Calculated properties

According to r²SCAN, GaPO2Se2 [P1, #1] (remark: doubtful) has a conduction-band effective mass of 0.46 m_e.

According to AM05, V5Ge [Cmmm, #65] has an average volume per atom of 13.0 Å3/atom.

At the RS-DDH level, BaHgS2 [R-3m, #166] shows a theoretical band gap E_g of 4.08 eV.

According to PBEsol, MgIrGa [I4mm, #107] (ε_biax = +1% in the (001) plane) has an average volume per atom of 15.1 Å3/atom.

According to PET-OMAD-S (machine-learned potential), Mg2ZnS3 [P63/mcm] has an average κ_L at 300 K of 4.449 W/(m K), a phonon thermal conductivity κ_ph in the plane normal to c at 300 K of 3.966 W/(m K), a c-axis phonon thermal conductivity κ_ph at T = 300 K of 5.415 W/(m K) and a mean κ_lat of the monoisotopic crystal at T = 300 K of 4.576 W/(m K).

At the HISS level, cubic AlAs (ε_biax = -0.75% in the (110) plane) shows a theoretical band gap E_g of 2.30 eV. When unstrained AlAs (F-43m) is measured, the band gap is 2.16 eV (approximate).

According to r²SCAN, CsIBr2 [R-3m, #166] has a conduction-band effective mass of 0.88 m_e.

At the LDA level, CaSiF6 [Fm-3m, #225] (remark: doubtful) shows a hole effective mass m_h* harmonically averaged over directions of 4.311 m_e.

At the HSEsol+SOC level, MgYAl4 [Immm, #71] shows a theoretical band gap E_g of 0.00 eV.

At the PBEsol level, Sr2Fe3O5 [Cmmm] (remark: doubtful) shows a G_Hill of 62.15 GPa, an aggregate Young's modulus Y (VRH) of 154.0 GPa, a ν (Hill average) of 0.239, a polycrystalline longitudinal sound velocity of 5.730 km s⁻¹, a transverse elastic wave velocity in the polycrystal of 3.355 km s⁻¹ and a θ_D from elastic constants of 474.5 K.

According to MACE-MPA-0 (machine-learned potential), Al3B2NAs4 [R3m, #160] (in the Ga3B2NAs4 lattice) (remark: without LO-TO splitting) has a highest optical phonon frequency at Γ of 639 cm-1.

At the PBEsol level, ScBiO3 [Cc, #9] (ε_biax = +1.5% in the (001) plane) shows an energy relative to the unstrained structure of 2.830 meV atom⁻¹ and a mean biaxial stress (tension positive) of 2.197 GPa.

According to r²SCAN+rVV10, LiNi2Si [Fm-3m] has a mean density of states in a window of roughly ±0.2 eV centred on E_F of 0.562 states/eV per atom and a mean carrier speed at the Fermi energy of 5.214 10⁵ m/s.

At the r²SCAN level, AlNbO4 [Pnc2, #30] shows a low-frequency dielectric constant of 22.8. Experimentally, AlNbO4 (C2/m) has a static permittivity of 12 (ceramic, microwave frequency).

At the r²SCAN+SOC level, NbB3 [R-3m, #166] shows a heat of formation of -0.43 eV per atom.

At the SevenNet-l3i5 (machine-learned potential) level, YLuNb2O8 [I-4, #82] shows a maximum phonon frequency at Γ (simulation cell) of 759.9 cm-1.